Computed values

We ran r2SCAN meta-GGA on BiLaLi2Se4 [P2/m] and found that its effective mass of electrons is 0.37 m₀. When Ag3Cu3Ti2 [P2_1/m] (2:2 superlattice) is calculated with r2SCAN meta-GGA, the volumetric mass density is 8.507 g/cm³, the mean nearest-neighbour distance is 2.644 angstrom, the lattice parameter a is 4.677 angstrom, the b lattice parameter is 5.679 angstrom, the unit cell dimension c is 8.964 angstrom and the β angle of the conventional unit cell is 90.01 degrees. We ran r2SCAN meta-GGA on PtNiCo2La2 [Pmna] (2:2 superlattice) and found that its net spin moment is 0.37 μB/atom. We ran r2SCAN+rVV10 on NiCo [P4/nmm] (remark: doubtful: it includes the strain energy of another functional's geometry) and found that its ΔHf is -0.01 eV/atom. When Pb2AgMgLa4 [P4/mmm] (3:3 superlattice) is calculated with GGA-PBEsol, the mean atomic volume is 29.4 Å^3/atom. We ran BLYP on B11 AuTi and found that its D(E) averaged from about 0.4 eV below to about 0.4 eV above EF is 0.624 states/eV per atom. We ran r2SCAN meta-GGA on YSeS [Pmmn] (2 + 2 superlattice) and found that its ΔHf is -1.90 eV/atom. When Ru3WTa4 [P4/mmm] is calculated with OFR2, the ΔHf is -0.28 eV/atom. We ran r2SCAN meta-GGA on HgNi4Hf [F-43m] and found that its calculated band-gap energy is 0.00 eV. When Ga2Te3 (digallium tritelluride) [I4_1md] is calculated with WC, the effective mass of electrons is 0.33 m₀. Experiment gives Ga2Te3 (α, cubic, F-43m) an electron mass of 0.39 m_e. We ran HSE06 hybrid DFT on AuRhSr4 [P4/mmm] (1:1 superlattice) and found that its D(E) averaged from about 0.4 eV below to about 0.4 eV above EF is 0.327 states/eV per atom. We ran GGA-PBEsol on InAgPt2 [P4/mmm] and found that its ΔHf is -0.24 eV/atom. When Nb2TaSiGe [Cmmm] (2:2 superlattice) is calculated with TM (remark: doubtful: it includes the strain energy of another functional's geometry), the ΔHf is -0.68 eV/atom. When IrYAs [I4_1md] is calculated with PET-MAD-S 1.6 (machine-learned potential), the ΔHf is -1.09 eV/atom. We ran HSE06 hybrid DFT on PtAgB [P-3m1] (4:4 superlattice) (remark: doubtful: it includes the strain energy of another functional's geometry) and found that its ΔHf is 0.30 eV/atom. We ran BEEF-vdW on Ga2Se2Te [I41md] (remark: doubtful) and found that its effective mass of electrons is 0.41 m₀. We ran r2SCAN meta-GGA on BiGd4SbO4 [P4/mmm] (1:1 superlattice) and found that its net spin moment is 2.80 μB/atom. We ran GGA-PBEsol on NiCoPt2Pd2 [P2_1/m] (2:2 superlattice) and found that its mean atomic volume is 13.5 Å^3/atom. When Ga2In2AsPSb2 [P2] (1:1 superlattice) is calculated with SevenNet-0 (machine-learned potential), the shear modulus (VRH average) is 16.18 GPa, the isotropic Young's modulus in the Voigt–Reuss–Hill (VRH) scheme is 43.28 GPa, the maximum phonon frequency at Γ (simulation cell) is 274.3 cm-1, the isotropic Poisson ratio (VRH) is 0.338, the estimated Vickers hardness (empirical correlation) is 2.443 GPa and the vL (polycrystal) is 3.580 km/s. We ran HSE06 hybrid DFT on AlSn2Ni2 [P-3m1] and found that its mean atomic volume is 16.4 Å^3/atom. We ran TM on V2CrC [Cmcm] and found that its calculated band-gap energy is 0.00 eV. We ran rVV10 on PtNiO4 [P-3m1] (3:3 superlattice) (remark: doubtful: the gap is so narrow that the bands may be inverted) and found that its effective mass of electrons is 1.23 m₀. When NbTaN2 [Pmma] (1:1 superlattice) is calculated with GGA-PBEsol, the θD from elastic constants is 647.2 K. We ran GGA-PBEsol on Ga2Ru2Cr [I4/mmm] and found that its net spin moment is 0.40 μB/atom.